Calculated properties

Crystal	System	Theory	Remark	Result
gaseous NbOCl3⁺	doublet, cation of: trichlorooxoniobium	ωB97X-D3(BJ)	-	net atomic charge of niobium in the Hirshfeld scheme 0.95 e; net atomic charge of oxygen in the Hirshfeld scheme -0.09 e; lowest Cl Hirshfeld atomic charge 0.03 e; most positive chlorine Hirshfeld atomic charge 0.07 e; Hirshfeld atomic spin population of niobium -0.01; Hirshfeld atomic spin population of oxygen 0.89
gaseous NbO(OH)2	name: dihydroxooxoniobium	ωB97X-D3(BJ)	-	net atomic charge of niobium in the Hirshfeld scheme 0.85 e; q_Hirshfeld(terminal O on central Nb) -0.44 e; net Hirshfeld charge per coordinated OH group -0.21 e; Hirshfeld atomic spin population of niobium 0.96; Hirshfeld ρs of the terminal O at the central Nb 0.01; Hirshfeld spin per OH ligand 0.01
gaseous NbCl4(NCO)⁻	doublet, anion of: tetrachloro(isocyanato)niobium	ωB97X-D3(BJ)	-	net atomic charge of niobium in the Hirshfeld scheme 0.65 e; lowest Cl Hirshfeld atomic charge -0.36 e; most positive chlorine Hirshfeld atomic charge -0.28 e; Hirshfeld charge on the isocyanato ligand -0.37 e; Hirshfeld atomic spin population of niobium 0.80; lowest Hirshfeld spin population on a single Cl atom 0.04
gaseous NbF	name: niobium monofluoride	ωB97X-D3(BJ)	-	net atomic charge of niobium in the Hirshfeld scheme 0.30 e; net atomic charge of fluorine in the Hirshfeld scheme -0.30 e; Hirshfeld atomic spin population of niobium 3.94; Hirshfeld atomic spin population of fluorine 0.06
gaseous NbO(NH2)2⁺	singlet, cation of: diamidooxoniobium	ωB97X-D3(BJ)	-	net atomic charge of niobium in the Hirshfeld scheme 1.24 e; net atomic charge of oxygen in the Hirshfeld scheme -0.29 e; Hirshfeld charge per amido ligand 0.03 e
gaseous NbO(OMe)⁺	doublet, cation of: methoxooxoniobium	ωB97X-D3(BJ)	-	net atomic charge of niobium in the Hirshfeld scheme 1.25 e; q_Hirshfeld(terminal O on central Nb) -0.29 e; Hirshfeld (stockholder) charge of coordinated methoxide 0.04 e; Hirshfeld atomic spin population of niobium 0.97; Hirshfeld ρs of the terminal O at the central Nb 0.00; integrated spin density on the MeO moiety (Hirshfeld partitioning) 0.02
gaseous NbBr4⁻	triplet, anion of: niobium tetrabromide	ωB97X-D3(BJ)	-	net atomic charge of niobium in the Hirshfeld scheme 0.37 e; net charge on each Br atom from Hirshfeld population analysis -0.34 e; Hirshfeld atomic spin population of niobium 1.63; unpaired spin population on each bromine from Hirshfeld analysis 0.09
gaseous Nb(NtBu)(NEt2)2⁻	singlet, anion of: (tert-butylimido)bis(diethylamido)niobium	ωB97X-D3(BJ)	-	net atomic charge of niobium in the Hirshfeld scheme 0.31 e; Hirshfeld partial charge of the tert-butylimido (NtBu) ligand -0.55 e; Hirshfeld charge on each diethylamido ligand -0.37 e
gaseous NbH3⁺	doublet, cation of: niobium trihydride	ωB97X-D3(BJ)	-	net atomic charge of niobium in the Hirshfeld scheme 1.19 e; lowest H Hirshfeld atomic charge -0.07 e; most positive hydrogen Hirshfeld atomic charge -0.06 e; Hirshfeld atomic spin population of niobium 1.00; lowest Hirshfeld spin population on a single H atom -0.01; highest Hirshfeld atomic spin density on any H atom 0.00
gaseous Nb(OEt)	name: ethoxoniobium	ωB97X-D3(BJ)	-	net atomic charge of niobium in the Hirshfeld scheme 0.23 e; Hirshfeld charge on the ethoxy ligand -0.23 e; Hirshfeld atomic spin population of niobium 3.91; Hirshfeld spin population on the ethoxy ligand 0.09
gaseous NbF4(NCO)⁺	doublet, cation of: tetrafluoro(isocyanato)niobium	ωB97X-D3(BJ)	-	net atomic charge of niobium in the Hirshfeld scheme 1.30 e; net charge on each F atom from Hirshfeld population analysis -0.15 e; Hirshfeld charge on the isocyanato ligand 0.29 e; Hirshfeld atomic spin population of niobium 0.01; unpaired spin population on each fluorine from Hirshfeld analysis 0.00; Hirshfeld spin population on the isocyanato ligand 0.97
gaseous NbF3⁻	doublet, anion of: niobium trifluoride	ωB97X-D3(BJ)	a ground state's spin is unsure	net atomic charge of niobium in the Hirshfeld scheme 0.09 e; lowest F Hirshfeld atomic charge -0.37 e; most positive fluorine Hirshfeld atomic charge -0.35 e; Hirshfeld atomic spin population of niobium 0.91; lowest Hirshfeld spin population on a single F atom 0.00; highest Hirshfeld atomic spin density on any F atom 0.04
gaseous NbBr5⁺	doublet, rearranged, cation of: niobium pentabromide	ωB97X-D3(BJ)	-	net atomic charge of niobium in the Hirshfeld scheme 0.64 e; lowest Br Hirshfeld atomic charge 0.03 e; most positive bromine Hirshfeld atomic charge 0.10 e; Hirshfeld atomic spin population of niobium 0.01; lowest Hirshfeld spin population on a single Br atom 0.00; highest Hirshfeld atomic spin density on any Br atom 0.49